Computed values

| compound | space group | system | theory | surface energy [J/m^2] |
|---|---|---|---|---|
| TiRhSi | Pnma | (100) surface, 6.2 Å film | DFT-r2SCAN | 2.4 |